Calculated properties

Calculations on LiLa2MoO6 (P21/c) with r2SCAN+U yield an electrons per atom (filled shells, O 2p) of 4.8 and a band centre from the valence band top (filled shells, O 2p) of -3.46 eV.
Calculations on CsLiGa2H8 (R-3) with r2SCAN yield a field gradient Vzz (Cs) of 4.69 ×10²¹ V/m², a field gradient's asymmetry (Cs) of 0.00, a quadrupole coupling size (Cs) of 0.389 MHz, a highest NQR line (Cs) of 0.083 MHz, a field gradient Vzz (Li) of 0.01 ×10²¹ V/m² and a field gradient's asymmetry (Li) of 0.00.
Calculations on Nb2WCo9 (P4/mmm) with r2SCAN yield an electrons per atom (filled shells, Nb 4d) of 4.4, a band centre from the Fermi level (filled shells, Nb 4d) of -3.31 eV, an electrons per atom (filled shells, W 5d) of 5.0, a band centre from the Fermi level (filled shells, W 5d) of -3.76 eV, an electrons per atom (filled shells, Co 3d) of 7.9 and a band centre from the Fermi level (filled shells, Co 3d) of -1.99 eV.
Calculations on V6FeAl (#38) with r2SCAN yield a magnetisation of 0.026 T and a spin polarisation at Fermi level of 7 %.